Simulation summary

formula & space group & system & theory & remark & result \\
\hline
ordered Hf$_{0.5}$Zr$_{0.5}$O$_{2}$ & Pc, no. 7 & Cr on the Hf site (Cr$_{Hf}$), spin-polarized, total moment 1 μB at charge state +1 and 2 μB at charge state 0 & DFT (r2SCAN) & the host also self-traps holes; such energies were too low in their lab check & optical ionization energy (vertical) for hole detrapping from charge +1 1.86 eV \\
inward B diffusion at Cu(100) & - & 1.7 boron atoms nm⁻², surface to subsurface (depth ≤ 2.15 Å), most stable site in each region & rev-vdW-DF2 + harmonic transition-state theory & not checked against measurements & log₁₀(k/s⁻¹) at 200 °C 7.5; log₁₀(k/s⁻¹) at 300 °C 8.5; log₁₀(k/s⁻¹) at 400 °C 9.1 \\